Calculated properties

With EAM (force field), we obtain for tetragonal Au1 Co1 Cu1 Ni2 (P4mm) (m/n superlattice, m = 1, n = 1) a B0 of 137 GPa.

With EAM (force field), we obtain for tetragonal Co3 Pt1 (I4/mmm) a B0 of 195 GPa.

With PET-OMat-S (machine-learned potential), we obtain for monoclinic Ga3 Mg2 Rh2 (C2/m) a B0 of 83 GPa.

Calculations on orthorhombic Cr2 Re1 Ta4 W1 (Pmm2) with PET-OMat-S (machine-learned potential) yield a B0 of 235 GPa.

With r²SCAN, we obtain for hexagonal Ba2 Cs1 K1 Sb2 (P-6m2) (m/n superlattice, m = 2, n = 2) a B0 of 23 GPa.